Calculations on randomly distributed substitutional Sn on Al sites in aluminium (space group Fm-3m, cubic) (c = 25.0/100 per lattice site) with r²SCAN on PBEsol geometries (remark: the lattice partly rebuilt itself on relaxing; a cell changed shape, which a film might not allow) yield a N(EF) of 0.41 states/(eV atom).